DFT results

When Ge2P2S6 [Pc] is calculated with r2SCAN and r2SCAN+rVV10 (remark: signs depend on the cell's orientation), the electrons' part of the Pockels coefficient (r21) is -0.95 pm/V, the electrons' part of the Pockels coefficient (r11) is -1.57 pm/V, the electrons' part of the Pockels coefficient (r62) is -0.85 pm/V, the electrons' part of the Pockels coefficient (r33) is -1.05 pm/V, the electrons' part of the Pockels coefficient (r23) is -0.30 pm/V and the electrons' part of the Pockels coefficient (r51) is -0.54 pm/V.

When ordered Cu3Ta0.5Nb0.5S4 [P-4m2] is calculated with r2SCAN (remark: signs depend on the cell's orientation), the electrons' part of the Pockels coefficient (r51) is 0.80 pm/V and the electrons' part of the Pockels coefficient (r13) is 0.80 pm/V.

We ran r2SCAN and r2SCAN+rVV10 on Zn4TeSe3 [P-43m] (remark: signs depend on the cell's orientation) and found that its electrons' part of the Pockels coefficient (r41) is 2.36 pm/V.

When PKU-5 (Al4B6O15) is calculated with r2SCAN (remark: signs depend on the cell's orientation), the electrons' part of the Pockels coefficient (r33) is -0.65 pm/V, the electrons' part of the Pockels coefficient (r13) is 0.47 pm/V, the electrons' part of the Pockels coefficient (r51) is 0.43 pm/V, the electrons' part of the Pockels coefficient (r11) is 0.33 pm/V, the electrons' part of the Pockels coefficient (r22) is -0.01 pm/V and the electrons' part of the Pockels coefficient (r41) is 0.00 pm/V.